Calculations on LiSi2N3 (Cmc21) with r2SCAN+rVV10 yield a strain ε at the optimal simple lattice match with Si(001) of 13.9 %.